DFT results

| compound | space group | functional | lowest zone-centre optic mode frequency (negative when imaginary) [cm^-1] |
|---|---|---|---|
| Ag2 Ga2 Mg1 Sr1 | #164 | DFT (PBEsol) | 65.76 |
| Zr8N2O3 | C2/m | MACE-MPA-0 (machine-learned potential) | 109.9 |